Computed values

When Nb10C7 (space group C2/m) is calculated with r2SCAN, the calculated band gap is 0.00 eV.

We ran r2SCAN on Na2Pd6P (space group Fm-3m) and found that its bulk modulus is 116 GPa.